First-principles data

compound	symmetry	system	functional	remark	result
YFeGa	C2/m	-	r2SCAN	-	Curie temperature 361 K; magnetic ordering temperature in the mean-field approximation 658 K; Weiss constant θ 658 K; magnon stiffness constant D 289 meV Å²; micromagnetic exchange constant 3.6 pJ/m
Ag3F4	P6_3/m	-	r2SCAN	-	Curie temperature 90 K
KCoUSe3	Cmcm	-	r²SCAN+rVV10 shifted to the HSE06 gap	-	direct optical absorption coefficient α at λ = 589 nm 18 per μm
MnNi2PdPt	P2_1/m	-	r2SCAN	-	principal EFG component Vzz at the Pt site -2.85 ×10²¹ V/m²; Pt-site field-gradient asymmetry parameter 0.63
Li2MgSi	P-43m	Fe atom occupying a Mg lattice site, 3c position, (x, y, z) = (0, 0.5, 0.5)	HSE06	-	(0/−) acceptor level above the valence band 0.38 eV; (0/−) acceptor level below the conduction band 0.12 eV
fcc Au(110) on a cubic Y3Al5O12(110) substrate	-	-	r²SCAN+rVV10	-	interfacial dipole 0.34 eV
MnNi2Pd	P4/mmm	-	r²SCAN+SOC	-	magnetocrystalline anisotropy energy per unit volume -0.43 MJ/m³; E_MCA -0.044 meV per magnetic atom
ThNBr	P4/nmm	O atom occupying a N lattice site, under the most favorable growth conditions for the defect	r²SCAN+rVV10 with HSE06 band edges	further charges may be stable	E_form at the VBM (q = 0) 0.36 eV
In11Sn	P6/mmm	-	r2SCAN	-	energy above the ground-state hull 53 meV atom⁻¹
YNi on F-terminated diamond(001)	-	-	r2SCAN	-	interfacial energy per unit area (γ_int) -5.48 J m⁻²
MgAg3Au	Cmcm	gold-197 Mössbauer spectra	r2SCAN	-	quadrupole splitting (QS) at the Au site -1.22 mm/s; principal EFG component Vzz at the Au site -11.5 ×10²¹ V/m²; Au-site field-gradient asymmetry parameter 0.04
alpha-cristobalite GeO2	P41212	Al on Ge's site, in the growth that favours it most	r²SCAN with HSE06 band edges	further charges may be stable	formation energy with the Fermi level at midgap 1.83 eV